{"compound": "RbAgSO4", "space_group": "P31c", "method": "DFT (r2SCAN)", "basal-plane hole effective mass [m_0]": 2.7}